DFT results

| crystal | symmetry | case | functional | result |
|---|---|---|---|---|
| Se | C222₁, orthorhombic | - | r2SCAN + spin-orbit coupling | undoped a-axis Seebeck coefficient at 900 K -46 μV/K; intrinsic b-axis thermopower at 900 K 89 μV/K; intrinsic Scc(900 K) -323 μV/K |
| CaTeO₄ | Pbcn, orthorhombic | hole transport | HSE06 + spin-orbit coupling | S at carrier concentration 1e+18 cm⁻³ and T = 900 K 852 μV/K; S at carrier concentration 1e+19 cm⁻³ and T = 900 K 653 μV/K; S at carrier concentration 1e+20 cm⁻³ and T = 900 K 455 μV/K; S at carrier concentration 1e+21 cm⁻³ and T = 900 K 260 μV/K |